Computed values

With r2SCAN+rVV10, we obtain for a wurtzite-phase Al0.67Sc0.33N (0001) layer between two grounded Ti-terminated TiN (111) contacts (8 cation planes thick, ordered alloy with zigzag chains of the rarer cation, rock-salt TiN strained to fit the film, abrupt single-domain model, with 1 N added for each outermost cation at its top interface, polarized toward the top interface, at the interface that the polarization points toward) (remark: not checked against measurements; the electrode is strained by up to 5.6%) a distance between the film's outermost cation plane and the first electrode plane of 2.95 angstrom, an out-of-plane buckling of the electrode's atomic layer adjacent to the film of 0.18 angstrom, an electrode Bader charge (half nearest the interface) of 12.39 e/nm², a mean QTAIM charge of the outermost N atoms in the film of -1.94 e and a largest outward offset of the film's N from its terminal cation layer of 1.86 angstrom.
With r2SCAN+rVV10, we obtain for a shorted capacitor of tetragonal (P4mm) PbTiO3 (001) between Pt(001) electrodes (9 cation planes thick, ending in PbO, fcc Pt strained to fit the film, abrupt single-domain model, at the interface that the polarization points toward) (remark: not checked against measurements) a distance between the film's outermost cation plane and the first electrode plane of 2.69 angstrom, an out-of-plane buckling of the electrode's atomic layer adjacent to the film of 0.05 angstrom, an electrode Bader charge (half nearest the interface) of -2.04 e/nm², a mean QTAIM charge of the outermost O atoms in the film of -1.16 e and a largest outward offset of the film's O from its terminal cation layer of -0.45 angstrom.
Calculations on a polar Pca2_1 Hf0.5Zr0.5O2(001) slab between the (110) faces of two tungsten electrodes shorted together (8 cation planes thick, ordered alloy, bcc W strained to fit the film, abrupt single-domain model, polarization counted from cubic fluorite, with Ta in place of all the outermost cations and 1/2 O added for each outermost cation at its top interface, polarized away from the top interface, at the interface that the polarization points toward) with r2SCAN+rVV10 (remark: not checked against measurements) yield a distance between the film's outermost cation plane and the first electrode plane of 2.57 angstrom, an out-of-plane buckling of the electrode's atomic layer adjacent to the film of 0.32 angstrom, an electrode Bader charge (half nearest the interface) of -0.03 e/nm², a mean QTAIM charge of the outermost O atoms in the film of -1.26 e and a largest outward offset of the film's O from its terminal cation layer of 0.92 angstrom.
With r2SCAN+rVV10, we obtain for a wurtzite GaN(0001) film sandwiched between two Rh(111) electrodes under short-circuit boundary conditions (8 cation planes thick, fcc Rh strained to fit the film, abrupt single-domain model, at the interface that the polarization points away from) (remark: not checked against measurements) a distance between the film's outermost cation plane and the first electrode plane of 2.64 angstrom, an out-of-plane buckling of the electrode's atomic layer adjacent to the film of 0.13 angstrom, an electrode Bader charge (half nearest the interface) of 2.45 e/nm², a mean QTAIM charge of the outermost N atoms in the film of -1.42 e and a largest outward offset of the film's N from its terminal cation layer of 0.63 angstrom.
Calculations on a shorted capacitor of polar (Pca21) ZrO2 (111) between Si-ended NiSi2(111) electrodes (6 cation planes thick, fluorite-type NiSi2 strained to fit the film, abrupt single-domain model, polarization counted from cubic fluorite, at the interface that the polarization points away from) with r2SCAN+rVV10 (remark: not checked against measurements; the electrode is strained by up to 5.6%; the film reconstructed here) yield a distance between the film's outermost cation plane and the first electrode plane of 2.61 angstrom, an out-of-plane buckling of the electrode's atomic layer adjacent to the film of 0.25 angstrom, an electrode Bader charge (half nearest the interface) of 3.04 e/nm², a mean QTAIM charge of the outermost O atoms in the film of -1.40 e and a largest outward offset of the film's O from its terminal cation layer of 1.20 angstrom.
Calculations on a shorted capacitor of wurtzite Al0.67Sc0.33N (0001) on Ti-ended TiN(111) and under Al(111) (8 cation planes thick, ordered alloy with zigzag chains of the rarer cation, rock-salt TiN and fcc Al strained to fit the film, abrupt single-domain model, polarized away from the top interface, at the interface that the polarization points toward) with r2SCAN+rVV10 (remark: not checked against measurements; the bottom electrode is strained by up to 5.6%; an electrode reconstructed) yield a distance between the film's outermost cation plane and the first electrode plane of 2.61 angstrom, an out-of-plane buckling of the electrode's atomic layer adjacent to the film of 0.21 angstrom, an electrode Bader charge (half nearest the interface) of -0.08 e/nm², a mean QTAIM charge of the outermost N atoms in the film of -2.23 e and a largest outward offset of the film's N from its terminal cation layer of -0.51 angstrom.
With r2SCAN+rVV10, we obtain for a slab of Pca2_1 Hf0.5Zr0.5O2(111) in contact on both sides with the (111) surface of short-circuited nickel electrodes (6 cation planes thick, ordered alloy, fcc Ni strained to fit the film, abrupt single-domain model, polarization counted from cubic fluorite, at the interface that the polarization points toward) (remark: not checked against measurements) a distance between the film's outermost cation plane and the first electrode plane of 2.59 angstrom, an out-of-plane buckling of the electrode's atomic layer adjacent to the film of 0.28 angstrom, an electrode Bader charge (half nearest the interface) of -0.61 e/nm², a mean magnetic moment in the electrode's first plane of 0.66 μB, a mean QTAIM charge of the outermost O atoms in the film of -1.29 e and a largest outward offset of the film's O from its terminal cation layer of 0.91 angstrom.
With r2SCAN+rVV10, we obtain for a shorted SrRuO3(001)/BaTiO3(001)/SrRuO3(001) MFM stack (tetragonal P4mm ferroelectric, SrO electrode termination) (25 cation planes thick, ending in TiO2, cubic perovskite SrRuO3 strained to fit the film, abrupt single-domain model, at the interface that the polarization points toward) (remark: not checked against measurements) a distance between the film's outermost cation plane and the first electrode plane of 1.88 angstrom, an out-of-plane buckling of the electrode's atomic layer adjacent to the film of 0.10 angstrom, an electrode Bader charge (half nearest the interface) of 0.83 e/nm², a mean QTAIM charge of the outermost O atoms in the film of -1.31 e and a largest outward offset of the film's O from its terminal cation layer of -0.07 angstrom.
With r2SCAN+rVV10, we obtain for a shorted SrRuO3(001)/PbTiO3(001)/SrRuO3(001) MFM stack (tetragonal P4mm ferroelectric, RuO2 electrode termination) (17 cation planes thick, ending in PbO, cubic perovskite SrRuO3 strained to fit the film, abrupt single-domain model, with Sr in place of all the outermost cations at its top interface, polarized away from the top interface, at the interface that the polarization points away from) (remark: not checked against measurements) a distance between the film's outermost cation plane and the first electrode plane of 2.19 angstrom, an out-of-plane buckling of the electrode's atomic layer adjacent to the film of 0.09 angstrom, an electrode Bader charge (half nearest the interface) of -0.66 e/nm², a mean QTAIM charge of the outermost O atoms in the film of -1.15 e and a largest outward offset of the film's O from its terminal cation layer of 0.21 angstrom.
With r2SCAN+rVV10, we obtain for a shorted capacitor of polar (Pca21) HfO2 (001) between Au(111) electrodes (8 cation planes thick, fcc Au strained to fit the film, abrupt single-domain model, polarization counted from cubic fluorite, at the interface that the polarization points away from) (remark: not checked against measurements; an electrode reconstructed; the film reconstructed here) a distance between the film's outermost cation plane and the first electrode plane of 3.30 angstrom, an out-of-plane buckling of the electrode's atomic layer adjacent to the film of 0.29 angstrom, an electrode Bader charge (half nearest the interface) of 1.78 e/nm², a mean QTAIM charge of the outermost O atoms in the film of -1.21 e and a largest outward offset of the film's O from its terminal cation layer of 1.26 angstrom.
Calculations on wurtzite AlN(0001) sandwiched between short-circuited Co(0001) electrodes (8 cation planes thick, hcp Co strained to fit the film, abrupt single-domain model, at the interface that the polarization points toward) with r2SCAN+rVV10 (remark: not checked against measurements; an electrode reconstructed) yield a distance between the film's outermost cation plane and the first electrode plane of 2.39 angstrom, an out-of-plane buckling of the electrode's atomic layer adjacent to the film of 0.24 angstrom, an electrode Bader charge (half nearest the interface) of -5.67 e/nm², a mean magnetic moment in the electrode's first plane of 1.72 μB, a mean QTAIM charge of the outermost N atoms in the film of -2.39 e and a largest outward offset of the film's N from its terminal cation layer of -0.63 angstrom.
Calculations on a wurtzite Al0.67Sc0.33N(0001) film sandwiched between two Al(111) electrodes under short-circuit boundary conditions (8 cation planes thick, ordered alloy with zigzag chains of the rarer cation, fcc Al strained to fit the film, abrupt single-domain model, with 1/3 F added for each outermost cation at its top interface, polarized toward the top interface, at the interface that the polarization points toward) with r2SCAN+rVV10 (remark: not checked against measurements; an electrode reconstructed) yield a distance between the film's outermost cation plane and the first electrode plane of 3.15 angstrom, an out-of-plane buckling of the electrode's atomic layer adjacent to the film of 0.24 angstrom, an electrode Bader charge (half nearest the interface) of 0.07 e/nm², a mean QTAIM charge of the outermost F atoms in the film of -0.98 e, a mean QTAIM charge of the outermost N atoms in the film of -2.24 e and a largest outward offset of the film's F from its terminal cation layer of 1.49 angstrom.